First-principles data

compound, case, method, remark, result
gaseous Ni(OAc)⁺, cation of: (acetato)nickel, ωB97M-V//ωB97X-D3(BJ), -, ground-state spin multiplicity (2S + 1) 3
gaseous MnF2⁺, cation of: manganese difluoride, ωB97M-V//ωB97X-D3(BJ), -, ground-state spin multiplicity (2S + 1) 5
gaseous WI2⁺, cation of: tungsten diiodide, ωB97M-V//ωB97X-D3(BJ), -, ground-state spin multiplicity (2S + 1) 4
gaseous Ru(CO)(N2)⁺, cation of: carbonyl(dinitrogen)ruthenium, ωB97M-V//ωB97X-D3(BJ), -, ground-state spin multiplicity (2S + 1) 4
gaseous NiCl2(py)⁻, anion of: dichloro(pyridine)nickel, ωB97M-V//ωB97X-D3(BJ), -, ground-state spin multiplicity (2S + 1) 2
gaseous RhCp(SMe2), name: (cyclopentadienyl)(dimethyl sulfide)rhodium, ωB97M-V//ωB97X-D3(BJ), a ground state's spin is unsure, ground-state spin multiplicity (2S + 1) 3
gaseous ZrClI⁺, cation of: chloroiodozirconium, ωB97M-V//ωB97X-D3(BJ), -, ground-state spin multiplicity (2S + 1) 2
gaseous Rh(MeCp), -, ωB97M-V//ωB97X-D3(BJ), -, spin multiplicity of the ground state 3
gaseous HfCl2(OMe)⁻, anion of: dichloro(methoxo)hafnium, ωB97M-V//ωB97X-D3(BJ), -, ground-state spin multiplicity (2S + 1) 1
gaseous Co(MeCp)⁺, cation of: (methylcyclopentadienyl)cobalt, ωB97M-V//ωB97X-D3(BJ), -, ground-state spin multiplicity (2S + 1) 4
gaseous MnCl(CO)3⁻, anion of: tricarbonylchloromanganese, ωB97M-V//ωB97X-D3(BJ), -, ground-state spin multiplicity (2S + 1) 2
gaseous FeBr2(CO)⁺, cation of: dibromo(carbonyl)iron, ωB97M-V//ωB97X-D3(BJ), -, ground-state spin multiplicity (2S + 1) 6